Crystal; Symmetry; Functional; Calculated energy difference ΔEg between the smallest direct and fundamental band gaps in TASK [eV]
double perovskite Ca2ScTaO6; -; TASK; 0.00
Zn4In2O7; P63/mmc, no. 194; TASK; 0.00
chalcopyrite BeSiN2; I-42d, no. 122; TASK; 0.00
Ag2GaAlTe4; I-4; TASK; 0.00